First-principles data

Task: estimate the r2SCAN+rVV10 result for tetragonal Mg₂GeSe₄ in I4̄2m (at a temperature of 300 K).
Answer: cubic forces at classical thermal displacements percent of harmonic 19, four phonon percent of heat carrying phonons scattering 10 and tunnelling percent of conductivity 2

Q: What does r2SCAN+U give for CaCrF6 in R-3?
A: The highest phonon frequency is 709 cm-1, the highest longitudinal phonon frequency at gamma is 709 cm-1, the mean phonon frequency is 293 cm-1, the Debye temperature of the mean phonon frequency is 562 K, the widest phonon gap is 76 cm-1 and the zero point energy is 54.5 meV/atom.

Q: What does HSE06 + SOC give for holes in cubic Cu₃AsO₄ in P4̄3m?
A: The Seebeck coefficient at 300 K (doping 1e+18 per cm³) is 697 μV/K, the Seebeck coefficient at 300 K (doping 1e+19 per cm³) is 522 μV/K, the Seebeck coefficient at 300 K (doping 1e+20 per cm³) is 325 μV/K and the Seebeck coefficient at 300 K (doping 1e+21 per cm³) is 144 μV/K.

Q: What does r2SCAN+rVV10 and r2SCAN give for orthorhombic Sr₂ScGaSe₅ in Cmc2₁?
A: The mean longitudinal polar phonon is 25 meV.